Simulation summary

With r2SCAN, we obtain for Pt31WS32 (Imm2) a G-modulus of 34 GPa and a modulus of elasticity in tension of 95 GPa. Calculations on orthorhombic AgPtAsS₂ (Cmc2₁, orthorhombic) with r2SCAN+rVV10 yield a volumetric mass density of 7.67 g/cm^3, an E_hull (compound itself excluded from the hull) of -7 meV/atom and an energy of cohesion of 4.07 eV atom⁻¹. Calculations on tetragonal ScZr₂In (P4/mmm, tetragonal) with PBEsol yield a volumetric mass density of 6.61 g/cm^3, an E_hull (compound itself excluded from the hull) of 23 meV/atom and an electronic density of states at the Fermi level N(E_F) of 1.10 per eV per atom. With r2SCAN, we obtain for Pd4GeAs (Pnma) a computed band-gap energy of 0.0 eV. Calculations on the (10-1) surface of β-Ca2SiO4 (P21/c) with r2SCAN yield a surface energy γ of 1.0 J/m². Calculations on tetragonal Ca₃MgS₄ (P4/mmm, tetragonal) with r2SCAN+rVV10 yield a B_0 of 66 GPa. With r2SCAN, we obtain for CuHg2AlTe4 (Pmn21) a formation energy E_f of the most favorable swap defect between two different elements of 0.13 eV. With r2SCAN, we obtain for the (102) surface of tetragonal TiVAl₂ (P4/mmm, tetragonal) a surface energy γ of 1.7 J/m². Calculations on the (111) surface of beta-brass (CuZn) (Pm-3m) with r2SCAN yield a work function φ of 4.5 eV. With r2SCAN+rVV10, we obtain for Zn2BeO3 (Imm2) a volumetric mass density of 5.27 g/cm^3, an E_hull (compound itself excluded from the hull) of 59 meV/atom and an energy of cohesion of 4.67 eV atom⁻¹. With an optimally tuned hybrid (PBE-based, with a spin-orbit correction), we obtain for orthorhombic Cs₂AuPS₄ (Pbcm, orthorhombic) an excess of the minimum direct energy gap over E_g as predicted by the optimally tuned hybrid of 0.00 eV. Calculations on spinel CdCr₂O₄ with r2SCAN yield a max. atomic moment of 2.45 Bohr magnetons, a μ_0M_s of 0.00 T and an energy of the lowest non-ferromagnetic order relative to the ferromagnetic state of -2 meV per magnetic atom.